1. trirutile nickel antimonate(110): r²SCAN+U E_surf 1.4 J/m2
2. Cd2SnGeN4(100) (I-4, no. 82): DFT (r2SCAN) E_surf 2.1 J/m2
3. Ba2Zr5N8(20-1) (Cm, no. 8): DFT (r2SCAN) (remark: may be polar) E_surf 1.0 J/m2
4. Ga2SiSe(010) (Pna21, no. 33): DFT (r2SCAN) E_surf 0.6 J/m2